Computed values

DFT-r2SCAN gives B on Al's site next to Hf on Al's site in wurtzite AlN (P63mc) (charge -1) (remark: such values missed their lab check; the ground state's spin is unsure) a ΔE$_{B}$(N 1s) w.r.t. perfect bulk (initial-state approx., 1 atom, 3.3 Å from defect center) of -0.42 eV, a ΔE$_{B}$(N 1s) w.r.t. perfect bulk (initial-state approx., 1 atom, 3.4 Å from defect center) of 0.11 eV, a ΔE$_{B}$(N 1s) w.r.t. perfect bulk (initial-state approx., 1 atom, 3.8 Å from defect center) of -0.61 eV, a ΔE$_{B}$(N 1s) w.r.t. perfect bulk (initial-state approx., 1 atom, 3.9 Å from defect center) of -2.15 eV, a ΔE$_{B}$(N 1s) w.r.t. perfect bulk (initial-state approx., 1 atom, 5.5 Å from defect center) of -0.52 eV and a ΔE$_{B}$(N 1s) w.r.t. perfect bulk (initial-state approx., 1 atom, 5.9 Å from defect center) of -0.53 eV.
RPBE predicts that a single W adatom on Cr-substituted Cu(100) (Cr in 1/4 of the top layer) (remark: the same calculation in r2SCAN+rVV10 missed its lab check on metal adatoms; the adatom is metastable, as it's lower once it enters or rearranges the surface; functionals disagree on its spin; the added element's arrangement is assumed) has an energy of adsorption from the free atom (negative for stable adsorption) of -4.131 eV.
transition-state theory on HSE06-D3(BJ)//r2SCAN+rVV10 with a CCSD(T) cluster correction predicts that the reaction O-InEt2* + NH3 → O-InEt(NH2)* + C2H6 (co-reactant's ligand exchange; following O-H* + InEt3 → O-InEt2* + C2H6; the grafted In is bonded to one O and one OH of the surface) on α-cristobalite SiO2(101) with 4.9 single silanols per nm² (1.63 nm² cell) (remark: r2SCAN+rVV10 missed its lab check on barriers; a lower path may exist) has a base-10 logarithm of the forward reaction rate constant (s⁻¹) from the adsorbed complex at 300 °C of 2.1 and a base-10 logarithm of the forward reaction rate constant (s⁻¹) from the adsorbed complex at 400 °C of 3.7.
HSE06 on r2SCAN geometries predicts that a Ga atom (bonded to 4 O; 3.16 Å from the defect) at an O vacancy holding one H (charge +1; as H on metal; the missing O was bonded to 1 Ga and 2 Zn; nearest metals Ga at 1.7 Å, Zn at 1.9 Å, Zn at 2.1 Å, Ga at 3.2 Å and Zn at 3.2 Å) in amorphous Ga-Zn oxide (Ga:Zn = 1:5) (remark: such values missed their lab check; a learned potential made the glass; the sign means little, as η is near 1) has a ⁷¹Ga QCC (C_Q) of -9.1 MHz.
ωB97X-D3(BJ) predicts that the gas-phase reaction SiH$_{2}$I$_{2}$ + HN(CH$_{3}$)$_{2}$ → SiHI$_{2}$N(CH$_{3}$)$_{2}$ + H$_{2}$ has an activation entropy at 298 K and 1 bar relative to the separated reactants on the singlet surface of -171.5 J/(mol K) and a ZPE correction to the singlet barrier height measured from the isolated reactants of -7.1 kJ mol⁻¹.
DFT-r2SCAN predicts that Co interstitial at the 30° Shockley partial dislocation in Ge (Fd$\bar{3}$m, No. 227) (Burgers vector 1/6⟨112⟩, line along ⟨110⟩, glide plane (111), core structure: glide set, with its core atoms paired along the line, one defect per 16.1 Å of line) has a distance between Co and its closest neighboring atom at the core, charge +1 of 2.38 Å, a net atomic charge of Co at the dislocation core from Löwdin population analysis, charge state +1 of 0.75 e, a m$_{Hirshfeld}$(Co) at the dislocation core, q = +1 of 1.65 μ_B, a separation between the most favourable binding site and the centre of the dislocation core in charge state +1 of 1.3 Å and a Voronoi excess volume, before segregation, of its most favourable core site at charge +1 of 3.9 %.
rev-vdW-DF2 gives the reaction CoCp(CO)2* → Co(cyclo[CCHCHCHCH])(CO)2* + H* on Co/Si-terminated CoSi(100) precovered with 14.1 Si per nm² (periodic surface cell of 1.56 square nanometres) (remark: this method missed its lab check on clean surfaces' barriers; the barrier may be too high, as the path starts above the reactants' lowest state; the surface itself rearranges; it binds differently on the clean surface) a change in apparent activation energy relative to the clean surface, both measured from the gas phase of 2.23 eV.
r2SCAN ΔSCF gives Hf-site Al next to O-site S in monoclinic HfO$_{2}$ (P2$_{1}$/c, No. 14) (charge -1, on the O site with 4 Hf at 2.14 to 2.25 Å, atom: Hf with 6 O at 2.02 to 2.25 Å and 1 S at 2.48 Å, 2.5 Å from the defect) (remark: such values missed their lab check, which had only other elements; the frozen core may make Hf's shifts 10 to 20% too large) a binding-energy shift of the Hf 4f photoemission peak from its position in the defect-free material of -0.61 eV, an initial-state contribution to the Hf 4f core-level shift relative to the perfect crystal of -0.49 eV and a final-state contribution to the Hf 4f core-level shift relative to the perfect crystal of -0.12 eV.
HSE06 on r2SCAN geometries gives Ni substituting for Ga at the P core of a 30° Shockley partial in GaP (F$\bar{4}$3m, No. 216) (Burgers vector 1/6⟨112⟩, line along ⟨110⟩, glide plane (111), core structure: glide set, with its core atoms paired along the line, one defect per 15.4 Å of line) (remark: the same calculation in r2SCAN missed its lab check in Si; includes the potential of a charged line, which depends on the cell) a segregation energy to the dislocation for charge state -2, sign chosen so that positive means attraction of 1.05 eV.
a mean-field microkinetic model on r2SCAN+rVV10//rev-vdW-DF2 (worse than guessing on published processes) gives MoSi$_{2}$ thermal ALD using MoCl$_{4}$ as the first precursor and SiH$_{3}$N(CH$_{3}$)$_{2}$ as the second, on the Mo/Si-terminated tetragonal MoSi$_{2}$(110) substrate (doses: 10 Pa for 2 s then 100 Pa for 10 s, with 5 s purges) (remark: this model missed its lab check; saturation is unsure, as dense layers rebuild the surface; self-limited growth, with solid C favoured; not yet steady) a net areal density of Mo atoms added per cycle at 300 °C of 2.3 atoms/nm² and a net areal density of Si atoms added per cycle at 300 °C of 4.6 atoms/nm².
HSE06-D3(BJ) on r2SCAN+rVV10 geometries predicts that one N atom on free-standing monolayer 1H-MoS2 with O in place of one S of the upper face (remark: r2SCAN+rVV10 missed the one such barrier measured; partly strain, at r2SCAN+rVV10's lattice constant) has a transition-state energy for permeation relative to the free atom of 0.39 eV, a transition-state energy for passing through the sheet, relative to ½ N$_{2}$ of 5.26 eV and a penetration TS energy referenced to an adatom on the defect-free sheet of 1.43 eV.
DFT-PBEsol predicts that diffusion of the pair of substitutional Mo and a vacancy on Si sites along the (131) twin boundary in C54 TiSi2 (in the a<b<c setting) (remark: not checked against measurements) has an energy change on moving the defect from bulk TiSi$_{2}$ to the boundary (negative if energetically favourable) of -1.73 eV.